First-principles data

BaSc2(TeO3)4 (space group P-1)
functional: r²SCANh, of the electrons alone, at long wavelengths
birefringence Δn: 0.146
refractive index (RI): 1.875

GdFe5Si3 (space group P4/mmm)
functional: r2SCAN
total magnetic moment per atom: 0.53 μB per atom

Ho2O2Se (space group P-3m1)
functional: HSE06
a-axis lattice thermal conductivity at room temperature (BTE, HSE06): 16.70 W/(m K)
lattice thermal conductivity along the b axis at room temperature from the Boltzmann transport equation with HSE06: 16.70 W/(m K)
c-axis lattice thermal conductivity at room temperature from the Boltzmann transport equation with HSE06: 9.93 W/(m K)
phonon mean free path at which the normalized cumulative κL reaches 0.5 (BTE with HSE06, T = 300 K): 42.3 nm
mean lattice contribution to the thermal conductivity at room temperature with all elements monoisotopic (Boltzmann equation, HSE06): 14.78 W/(m K)
four-phonon scattering fraction for heat-carrying phonons at room temperature (BTE, HSE06): 6.5 %

Nb2Sb24O41 (space group P222)
functional: r2SCAN
remark: without LO-TO splitting
highest phonon wavenumber at q = 0 (without LO–TO splitting): 806 cm-1